HBr adsorbed on amorphous Al2O3 with 7.2 OH per nm², coverage 0.90 per nm², intact by r²SCAN+rVV10 (remark: one small patch, and a learned potential made the glass; the surface is metastable, as it has a lower form; at best metastable, as a reacted form is lower in r2SCAN+rVV10) => distortion energy of the surface on adsorption 0.06 eV, adsorbate contribution to the deformation energy 0.04 eV, ΔE_int of the deformed adsorbate and slab -0.62 eV, E_c^nl contribution to E_ads -0.15 eV, change in zero-point energy upon adsorption 0.05 eV, highest harmonic vibrational frequency of the adsorbate 1999 cm^-1
CO on Si(100)-(2×1) with each dimer atom capped by a single H, coverage 0.85 per nm², intact by r²SCAN+rVV10 (remark: at best metastable, as a reacted form is lower in r2SCAN+rVV10) => distortion energy of the surface on adsorption 0.00 eV, adsorbate contribution to the deformation energy 0.00 eV, ΔE_int of the deformed adsorbate and slab -0.15 eV, E_c^nl contribution to E_ads -0.11 eV, change in zero-point energy upon adsorption 0.02 eV, highest harmonic vibrational frequency of the adsorbate 2181 cm^-1
BuOH adsorbed on α-cristobalite SiO2(101) with 4.9 single silanols per nm², coverage 0.61 per nm², intact by r²SCAN+rVV10 => distortion energy of the surface on adsorption 0.28 eV, adsorbate contribution to the deformation energy 0.04 eV, ΔE_int of the deformed adsorbate and slab -1.30 eV, E_c^nl contribution to E_ads -0.25 eV
NH3 adsorbed on bare amorphous HfO2, coverage 0.84 per nm², intact by r²SCAN+rVV10 (remark: one small patch, and a learned potential made the glass) => distortion energy of the surface on adsorption 0.28 eV, adsorbate contribution to the deformation energy 0.01 eV, ΔE_int of the deformed adsorbate and slab -2.16 eV, E_c^nl contribution to E_ads -0.16 eV, change in zero-point energy upon adsorption 0.13 eV, highest harmonic vibrational frequency of the adsorbate 3542 cm^-1